Simulation summary

| compound | symmetry | theory | result |
|---|---|---|---|
| orthorhombic Sc3InAl intermetallic | #63 | r2SCAN | formation energy per atom -0.4 eV per atom |
| orthorhombic cesium thallium antimonide Cs2TlSb | #44 | r2SCAN+rVV10 | energy offset between the first and second valence bands 0.35 eV |